RuCrBaH6 in C2/c / r2SCAN / maximum local magnetic moment 2.81 Bohr magnetons / saturation magnetisation μ_0M_s 0.00 T / energy of the lowest non-ferromagnetic order relative to the ferromagnetic state -9 meV per magnetic atom
Rb2O in P-6 / r2SCAN / E_form -1.0 eV per atom; vs experiment: Rb2O (Fm-3m): formation enthalpy -339 kJ/mol (298 K)
PbO in P2_13 / r2SCAN / density 9.38 g/cm³ / formation energy ΔEcp relative to the most competing phases 60 meV atom⁻¹ / cohesive energy 4.02 eV per atom; vs experiment: PbO (litharge (tetragonal), P4/nmm): density 9.35 g/cm³; PbO (phase not stated): cohesive energy 661.5 kJ/mol (298 K)
CrCoAg2O4 in P-3m1 / r2SCAN+U / magnetization M 0.0 Bohr magnetons per atom
Ti5K2O8N2 in C2/m / r2SCAN+rVV10 / volume 13 A^3/atom
USiB in Imma, spin-restricted / r2SCAN / E_form -0.3 eV per atom
VLiF3 in Fdd2 / r2SCAN+rVV10 / volume 11 A^3/atom
Cr3Sb2AsO12 in Cmmm / r2SCAN+U / volume 10 A^3/atom
PtGdSi2 in Immm / r2SCAN / E_form -1.0 eV per atom
TcReCa2O6 in P2_1/c / r2SCAN / volume 12 A^3/atom
Li3Mn2O5 in P-1 / r2SCAN+U / maximum local magnetic moment 3.36 Bohr magnetons / saturation magnetisation μ_0M_s 0.95 T / energy of the lowest non-ferromagnetic order relative to the ferromagnetic state 2 meV per magnetic atom
MnNiI2 in P3m1 / r2SCAN+rVV10 / E_form -0.3 eV per atom